Calculated properties

| Crystal | System | Method | Remark | ¹¹⁵In quadrupole coupling C_Q (eQV_zz/h) [MHz] |
|---|---|---|---|---|
| amorphous In-Zn oxide (In:Zn = 1:2) | In atom (bonded to 5 O at 2.02 to 2.26 Å), defect-free, quenched sample 5 | r2SCAN with semicore states | such values missed their lab check, which had only other elements; a learned potential made the glass; the sign means little, as η is near 1 | 275 |